Computed values

Task: estimate the r2SCAN meta-GGA result for a Ga atom (neighbours O at 1.82, 1.84 and 1.90 Å; nearest metal In at 3.11 Å; 1.85 Å from the defect) with the most spin in its sphere at an O vacancy (charge +1; the missing O was bonded to 2 In and 1 Ga; nearest metals Ga at 1.9 Å, In at 2.1 Å, In at 3.0 Å, Ga at 3.7 Å and Ga at 3.7 Å) in amorphous InGaZnO4 (remark: not checked against measurements; a learned potential made the glass; it may ionize in a larger cell; this method's Ga and In couplings were 30 to 70% too small in two measured radicals; the isotropic part lacks core polarization; this form is never the stable one in HSE06).
Answer: isotropic ⁶⁹Ga hyperfine coupling 2019 MHz, principal ⁶⁹Ga hyperfine value (smallest in size) 1961 MHz, principal ⁶⁹Ga hyperfine value (middle in size) 1962 MHz and principal ⁶⁹Ga hyperfine value (largest in size) 2134 MHz

Task: estimate the HSE06 on r²SCAN geometries result for a Ga atom (neighbours O at 1.86, 1.87, 1.88 and 1.92 Å; nearest metal Ga at 3.01 Å; 2.22 Å from the defect) at an O vacancy (charge +1; the missing O was bonded to 1 In and 3 Ga; nearest metals Ga at 1.9 Å, Ga at 2.2 Å, Ga at 2.3 Å, In at 2.5 Å and Ga at 3.4 Å) in amorphous ternary oxide containing indium and gallium in a mole ratio of 1 to 5 (remark: not checked against measurements; a learned potential made the glass; this method's Ga and In couplings were 30 to 70% too small in two measured radicals; the isotropic part lacks core polarization; this form is never the stable one in HSE06).
Answer: isotropic ⁶⁹Ga hyperfine coupling 181 MHz, principal ⁶⁹Ga hyperfine value (smallest in size) 172 MHz, principal ⁶⁹Ga hyperfine value (middle in size) 173 MHz and principal ⁶⁹Ga hyperfine value (largest in size) 199 MHz

Task: estimate the HSE06 on r²SCAN geometries result for a Ga atom (neighbours O at 1.94, 1.94, 1.98, 1.99, 2.02 and 2.11 Å; nearest metal Ga at 2.77 Å; 2.63 Å from the defect) at interstitial H (charge 0; as a hydroxyl; nearest metals Ga at 2.1 Å, Ga at 2.5 Å, Ga at 2.6 Å, Ga at 3.0 Å and Ga at 3.0 Å) in amorphous form of Ga₂O₃ (remark: not checked against measurements; a learned potential made the glass; it may ionize in a larger cell; this method's Ga and In couplings were 30 to 70% too small in two measured radicals; the isotropic part lacks core polarization; this form is never the stable one in HSE06).
Answer: isotropic ⁶⁹Ga hyperfine coupling 85.0 MHz, principal ⁶⁹Ga hyperfine value (smallest in size) 83.0 MHz, principal ⁶⁹Ga hyperfine value (middle in size) 83.0 MHz and principal ⁶⁹Ga hyperfine value (largest in size) 89.0 MHz

Q: What does LAK on r²SCAN geometries give for a Ga atom (neighbours O at 1.84, 1.87 and 1.95 Å; nearest metal Zn at 2.94 Å; 1.9 Å from the defect) with the most spin in its sphere at an O vacancy (charge +1; the missing O was bonded to 3 Ga; nearest metals Ga at 1.8 Å, Ga at 1.9 Å, Ga at 2.1 Å, Zn at 2.7 Å and Ga at 3.6 Å) in amorphous mixed oxide of indium, gallium and zinc in the atomic proportions 1:2:1 (remark: not checked against measurements; a learned potential made the glass; the isotropic part lacks core polarization; this form is never the stable one in HSE06)?
A: The isotropic ⁶⁹Ga hyperfine coupling is 2830 MHz, the principal ⁶⁹Ga hyperfine value (smallest in size) is 2744 MHz, the principal ⁶⁹Ga hyperfine value (middle in size) is 2746 MHz and the principal ⁶⁹Ga hyperfine value (largest in size) is 2998 MHz.

Task: estimate the HSE06 on r²SCAN geometries result for a Ga atom (neighbours O at 1.85, 1.86 and 1.90 Å; nearest metal Ga at 3.03 Å; 2.02 Å from the defect) with the most spin in its sphere at an O vacancy holding two H (charge +1; as H2; the missing O was bonded to 2 In, 1 Ga and 1 Zn; nearest metals Ga at 2.0 Å, Zn at 2.6 Å, In at 2.8 Å, In at 3.1 Å and In at 3.6 Å) in amorphous mixed oxide of indium, gallium and zinc in the atomic proportions 3:2:1 (remark: not checked against measurements; a learned potential made the glass; it may ionize in a larger cell; this method's Ga and In couplings were 30 to 70% too small in two measured radicals; the isotropic part lacks core polarization; this form is never the stable one in HSE06).
Answer: isotropic ⁶⁹Ga hyperfine coupling 2793 MHz, principal ⁶⁹Ga hyperfine value (smallest in size) 2716 MHz, principal ⁶⁹Ga hyperfine value (middle in size) 2719 MHz and principal ⁶⁹Ga hyperfine value (largest in size) 2945 MHz

Q: What does LAK on r²SCAN geometries give for a Ga atom (neighbours O at 1.89, 1.93, 2.04 and 2.17 Å; H at 1.97 Å; nearest metal Ga at 2.72 Å; 1.76 Å from the defect) with the most spin in its sphere at an O vacancy holding one H (charge 0; as H on metal; the missing O was bonded to 2 Ga and 1 Zn; nearest metals Ga at 1.8 Å, Zn at 2.0 Å, Ga at 2.2 Å, Ga at 2.6 Å and Ga at 2.8 Å) in amorphous ternary oxide containing gallium and zinc in a mole ratio of 5 to 1 (remark: not checked against measurements; a learned potential made the glass; the isotropic part lacks core polarization; this form is never the stable one in HSE06)?
A: The isotropic ⁶⁹Ga hyperfine coupling is 1988 MHz, the principal ⁶⁹Ga hyperfine value (smallest in size) is 1943 MHz, the principal ⁶⁹Ga hyperfine value (middle in size) is 1943 MHz and the principal ⁶⁹Ga hyperfine value (largest in size) is 2078 MHz.

Task: estimate the r2SCAN meta-GGA result for a Ga atom (neighbours O at 1.86, 1.86 and 1.88 Å; nearest metal Zn at 3.05 Å; 1.71 Å from the defect) with the most spin in its sphere at an O vacancy (charge +1; the missing O was bonded to 1 In, 1 Ga and 1 Zn; nearest metals Ga at 1.7 Å, Zn at 2.0 Å, In at 2.5 Å, Ga at 3.1 Å and In at 3.4 Å) in amorphous mixed oxide of indium, gallium and zinc in the atomic proportions 1:3:2 (remark: not checked against measurements; a learned potential made the glass; this method's Ga and In couplings were 30 to 70% too small in two measured radicals; the isotropic part lacks core polarization; this form is never the stable one in HSE06).
Answer: isotropic ⁶⁹Ga hyperfine coupling 1526 MHz, principal ⁶⁹Ga hyperfine value (smallest in size) 1464 MHz, principal ⁶⁹Ga hyperfine value (middle in size) 1465 MHz and principal ⁶⁹Ga hyperfine value (largest in size) 1649 MHz

Task: estimate the r2SCAN meta-GGA result for a Ga atom (neighbours O at 1.83, 1.85 and 1.89 Å; H at 2.00 Å; nearest metal Ga at 3.06 Å; 1.64 Å from the defect) at an O vacancy holding one H (charge 0; as H on metal; the missing O was bonded to 3 Ga; nearest metals Ga at 1.6 Å, Ga at 2.1 Å, Ga at 2.1 Å, Zn at 3.4 Å and Ga at 3.5 Å) in amorphous ternary oxide containing gallium and zinc in a mole ratio of 2 to 1 (remark: not checked against measurements; a learned potential made the glass; this method's Ga and In couplings were 30 to 70% too small in two measured radicals; the isotropic part lacks core polarization; this form is never the stable one in HSE06).
Answer: isotropic ⁶⁹Ga hyperfine coupling 1082 MHz, principal ⁶⁹Ga hyperfine value (smallest in size) 1040 MHz, principal ⁶⁹Ga hyperfine value (middle in size) 1042 MHz and principal ⁶⁹Ga hyperfine value (largest in size) 1165 MHz

Q: What does HSE06 on r²SCAN geometries give for a Ga atom (neighbours O at 1.80, 1.82, 1.83 and 1.93 Å; nearest metal Zn at 3.00 Å; 4.48 Å from the defect) at an O vacancy (charge +1; the missing O was bonded to 5 Zn; nearest metals Zn at 2.2 Å, Zn at 2.2 Å, Zn at 2.3 Å, Zn at 2.4 Å and Zn at 2.7 Å) in amorphous Ga-Zn oxide (Ga:Zn = 1:5) (remark: not checked against measurements; a learned potential made the glass; it may ionize in a larger cell; this method's Ga and In couplings were 30 to 70% too small in two measured radicals; the isotropic part lacks core polarization; this form is never the stable one in HSE06)?
A: The isotropic ⁶⁹Ga hyperfine coupling is 45.9 MHz, the principal ⁶⁹Ga hyperfine value (smallest in size) is 42.8 MHz, the principal ⁶⁹Ga hyperfine value (middle in size) is 43.1 MHz and the principal ⁶⁹Ga hyperfine value (largest in size) is 51.9 MHz.

Task: estimate the LAK on r²SCAN geometries result for a Ga atom (neighbours O at 1.81, 1.81, 1.84 and 1.92 Å; nearest metal Zn at 2.90 Å; 3.27 Å from the defect) at an O vacancy (charge +1; the missing O was bonded to 1 Ga and 2 Zn; nearest metals Ga at 1.6 Å, Zn at 1.6 Å, Zn at 2.5 Å, Ga at 3.3 Å and Ga at 3.3 Å) in amorphous ternary oxide containing gallium and zinc in a mole ratio of 1 to 1 (remark: not checked against measurements; a learned potential made the glass; the isotropic part lacks core polarization; this form is never the stable one in HSE06).
Answer: isotropic ⁶⁹Ga hyperfine coupling 29.2 MHz, principal ⁶⁹Ga hyperfine value (smallest in size) 26.0 MHz, principal ⁶⁹Ga hyperfine value (middle in size) 26.6 MHz and principal ⁶⁹Ga hyperfine value (largest in size) 35.0 MHz

Q: What does r2SCAN meta-GGA give for a Ga atom (neighbours O at 1.80, 1.90 and 1.98 Å; nearest metal In at 2.99 Å; 1.69 Å from the defect) with the most spin in its sphere at an O vacancy holding one H (charge 0; as H on metal; the missing O was bonded to 3 In and 1 Zn; nearest metals Ga at 1.7 Å, In at 1.8 Å, In at 2.3 Å, Zn at 2.9 Å and In at 3.6 Å) in amorphous In-Ga-Zn oxide (In:Ga:Zn = 2:1:1) (remark: not checked against measurements; a learned potential made the glass; this method's Ga and In couplings were 30 to 70% too small in two measured radicals; the isotropic part lacks core polarization; this form is never the stable one in HSE06)?
A: The isotropic ⁶⁹Ga hyperfine coupling is 2330 MHz, the principal ⁶⁹Ga hyperfine value (smallest in size) is 2262 MHz, the principal ⁶⁹Ga hyperfine value (middle in size) is 2265 MHz and the principal ⁶⁹Ga hyperfine value (largest in size) is 2462 MHz.